DFT results

formula	space group	case	functional	remark	result	measured
Cd2Zn3S2Te3	R3m	+2.4% biaxial strain in the (0001) plane, other dimensions held	Stillinger-Weber (force field)	-	lowest ω_opt(Γ) (< 0 if imaginary) 36.71 cm^-1	-
K6Cu2IBr3	C2	-	hybrid DFT (HSE06)	-	mass per unit volume 2.523 g/cm3; mean nearest-neighbour (NN) spacing 3.355 angstrom; unit-cell parameter a 8.362 angstrom; b-axis length 14.58 angstrom; c-axis length 8.353 angstrom; β (conventional cell) 109.7 degrees	-
TiSiO4	I-4	+1.5% biaxial strain in the (001) plane	DFT-PBEsol	-	volume 21 Å3/atom	-
LiLuSTe	P3m1	-	MACE-MPA-0 (machine-learned potential)	-	bulk modulus B_0 40 GPa	-
MgZn7O8	P3m1	-	hybrid DFT (HSE06)	-	computed minimum direct band gap 2.819 eV	-
Sr2In2O5	C2/m	-	r2SCAN+D3(BJ)-ATM	-	formation enthalpy -2.4 eV/atom	-
Rh2PtSn	P4/mmm	-	DFT-PBEsol	-	electron-phonon resistivity at 300 K 20 μΩ-cm	-
BaAs	P-62m	-	DFT-PBEsol	-	volume 35 Å3/atom	-
W2Mo2S7Se	P3m1	-	HSE06+D3(BJ)	-	lowest ω_opt(Γ) (< 0 if imaginary) 24.06 cm^-1	-
TiNi2	Cmcm	under uniaxial strain of +1% in the [010] direction	MEAM (force field)	doubtful: it relaxed to a cell whose proportions differ from the given one's by over 8%	lowest ω_opt(Γ) (< 0 if imaginary) 126.4 cm^-1	-
CaCsSCl	R3m	-	r2SCAN+rVV10	doubtful	orientationally averaged effective hole mass (harmonic average) 1.745 m0	-
InBPSb	P21/m	-	DFT (LDA)	-	density of electronic states g(E) within roughly 0.2 eV on either side of the Fermi level 0.336 states/eV per atom	-
spinel Mg2SiO4	-	under uniaxial strain of -3% in the [111] direction	HSE06+BSE	-	real part of the complex refractive index at 589 nm with excitonic effects 1.740	unstrained Mg2SiO4 (olivine): refractive index 1.651 (at 589 nm, mean index)
GaAl6Sb7	I-4m2	-	HSEsol	-	computed minimum direct band gap 1.492 eV	-
Zr4RuCu	Cmmm	-0.5% biaxial strain in the (100) plane	hybrid DFT (HSE06)	-	density of electronic states g(E) within roughly 0.2 eV on either side of the Fermi level 0.501 states/eV per atom; total energy per atom referenced to zero strain 0.663 meV atom⁻¹; mean in-plane normal stress in the tension-positive convention -1.079 GPa	-
D022 NbAl3	-	under uniaxial strain of -0.5% in the [100] direction	DFT (r2SCAN)	-	lowest ω_opt(Γ) (< 0 if imaginary) 175.2 cm^-1	-
Fe2As2O7	C2/m	-	DFT-PBEsol	-	formation enthalpy -1.1 eV/atom	-
LaAgSb2	P4/nmm	-	DFT-PBEsol	-	lowest ω_opt(Γ) (< 0 if imaginary) 53.99 cm^-1	-
MgHfCoGa	F-43m	-	DFT-PBEsol	-	lowest ω_opt(Γ) (< 0 if imaginary) 112.5 cm^-1	-
Hf2Ta3VC6	P-3m1	-	hybrid DFT (HSE06)	-	density of electronic states g(E) within roughly 0.4 eV on either side of the Fermi level 0.244 states/eV per atom	-
LaAg2Al2	I4/mmm	at 6 GPa	DFT-PBEsol	-	density of electronic states g(E) within roughly 0.2 eV on either side of the Fermi level 0.634 states/eV per atom	-
TiWIr6	P4/mmm	-	r2SCAN+rVV10	-	formation enthalpy -0.6 eV/atom	-
Na3GaP2O8	C2/m	same cell size and shape as Na3InP2O8	M08-SO	-	computed band gap E_g 8.7 eV	-
SrNiSiN	P4/nmm	same cell size and shape as SrNiGeN	DFT (r2SCAN)	-	e-ph resistivity at room temperature (I ∥ ab) 39.56 μΩ-cm; phonon-induced electrical resistivity in the c direction at room temperature 181.3 μΩ-cm; electron-phonon coupling parameter 0.383; electron mean free path at room temperature 5.134 nm	-
Sc2ZrGaC	P4/mmm	same cell size and shape as Sc2TiGaC	hybrid DFT (HSE06)	-	density of electronic states g(E) within roughly 0.2 eV on either side of the Fermi level 0.283 states/eV per atom	-
Sr2CuAg	P4/mmm	-	hybrid DFT (HSE06)	-	density of electronic states g(E) within roughly 0.2 eV on either side of the Fermi level 0.765 states/eV per atom; ⟨v_F⟩ 5.288 10⁵ m/s; G_H 14.04 GPa; Young's modulus E in the Hill approximation 35.50 GPa; C11 47.54 GPa; C12 13.04 GPa	-
Ge3N4	P31c	+1.2% biaxial strain in the (11-20) plane	DFT (r2SCAN)	-	unit-cell parameter a 8.271 angstrom; c-axis length 6.011 angstrom; mass per unit volume 5.162 g/cm3; mean nearest-neighbour (NN) spacing 1.840 angstrom; minimum first-shell coordination distance d_min of N 1.833 angstrom; longest N–neighbour distance in the first coordination sphere 1.861 angstrom	unstrained Ge3N4 (α, P31c): a = 8.196, c = 5.93 Å, density 5.25 g/cm³
K2PtF4Cl2	I4/mmm	-	DFT (r2SCAN)	-	average electron effective mass 0.76 m0	-
CoIr3Sb4TeSe3	R3	-	MS2	doubtful: it includes the strain energy of another functional's geometry	formation enthalpy -0.4 eV/atom	-
Cd2MgS2Te	Imm2	-	PET-OMAD-S (machine-learned potential)	-	volume 27 Å3/atom	-
K4ZnSb2	R-3m	-	DFT (r2SCAN)	-	unit-cell parameter a 6.002 angstrom; c-axis length 28.83 angstrom; mass per unit volume 2.578 g/cm3; mean nearest-neighbour (NN) spacing 3.110 angstrom	-
VCrW	Fmm2	-	WC	-	density of electronic states g(E) within roughly 0.4 eV on either side of the Fermi level 0.592 states/eV per atom	-